Calculated properties

- In2Ga2SSe3 (space group P3m1), As substituting for Se (site 2 of 3), 8.33% As: PBE+D3(BJ) (remark: doubtful: the moment doesn't fit the electron count, so bands are partly filled on this k-mesh) total spin moment ms of the cell 0.555 Bohr magnetons, highest spin magnetic moment among all atomic sites 0.049 Bohr magnetons
- Ta2O5 (tantalum pentoxide) (space group #59), chlorine-on-oxygen substitution (Cl_O) (site 3 of 3), 10% Cl substitution: GGA-PBEsol (remark: doubtful: the moment doesn't fit the electron count, so bands are partly filled on this k-mesh) total spin moment ms of the cell 0.589 Bohr magnetons, highest spin magnetic moment among all atomic sites 0.100 Bohr magnetons